DFT results

We ran r2SCAN+rVV10 on non-crystalline B49C24N10H17 (at.%, 2.634 g/cm3) (remark: a learned potential made the glass; the glass is under strong stress; this method failed its lab check; its conductivities tend to be low) and found that its Allen-Feldman thermal conductivity at 300 K is 1.77 W/(m K) and its thermal diffusivity at 300 K is 0.703 mm²/s.
We ran r2SCAN+rVV10 on non-crystalline Ge8Si34Se58 (remark: a learned potential made the glass) and found that its electronic dielectric constant is 5.96 and its static dielectric constant is 8.26.
We ran r2SCAN+rVV10 on non-crystalline (GeO2)0.872(SiO2)0.103(La2O3)0.026 (remark: a learned potential made the glass) and found that its Cahill-Pohl minimum thermal conductivity at 300 K is 0.77 W/(m K), its Cahill-Pohl minimum thermal conductivity at high temperature is 0.82 W/(m K), its longitudinal speed of sound is 4.17 km/s and its transverse speed of sound is 2.42 km/s.
When non-crystalline (Al2O3)0.65(Y2O3)0.35 is calculated with r2SCAN+rVV10 (remark: a learned potential made the glass), the density is 3.940 g/cm³, the Young's modulus is 122.893 GPa, the mean coordination of the cations is 5.117, the mean bond length is 2.019 Å and the formation energy is -3.456 eV/atom.